Computed values

| Formula | Space group | Case | Functional | Remark | Result |
|---|---|---|---|---|---|
| Al$_9$Ni$_2$ | No. 14 | neutral $\mathrm{Al_{Ni}}$, aluminum-rich, 44 atoms/cell | PBEsol | - | defect formation energy 1.2 eV |
| AlAg$_2$Ba | No. 194 | (10-10) slab, 11.9 Å slab | HSE06 | - | density of states within about 0.2 eV of the Fermi level 0.522 states/eV per atom |
| SnCaGeP$_2$ | No. 160 | - | rev-vdW-DF2 | - | onset of strong absorption (10 per μm) 0.906 eV; reflectance at 589 nm 45.77 %; extinction coefficient at 589 nm 1.506; refractive index at 193 nm 0.624; extinction coefficient at 193 nm 2.068 |
| CoCeC$_2$ | No. 9 | (010) slab, 7.8 Å slab | HSE06 | - | work function 2.9 eV |
| Ir3Co4 | R-3m | (11-20) surface, 6.6 Å film | PBEsol | - | surface energy 2.9 J/m² |
| CuHf$_3$ | No. 123 | $\mathrm{Ni_{Cu}}$, sublattice concentration 1/8 | PBEsol | - | density of states within about 0.4 eV of the Fermi level 0.866 states/eV per atom |
| CoMoGe | - | (001) slab, slab thickness of about 14 Å, indexed in the ordered cell, Mo atoms nearest the surface replaced with Hf | r²SCAN | doubtful | work function 3.9 eV |
| stannite CdCu$_2$SiTe$_4$ | - | - | HSE06 | - | calculated widest gap near the Fermi level 1.316 eV; calculated gap between filled and empty levels 1.316 eV |